ZnSnP14 (Pnma) by HSE06 -> S_undoped(900 K) -468 uV/K
KMo3S3 (P63/m) by HSE06 + SOC -> S_a (undoped, 300 K) 34 uV/K, S_a (undoped, 600 K) 33 uV/K, S_a (undoped, 900 K) 9 uV/K, intrinsic c-axis thermopower at 300 K 0 uV/K, intrinsic c-axis thermopower at 600 K -2 uV/K, intrinsic c-axis thermopower at 900 K -2 uV/K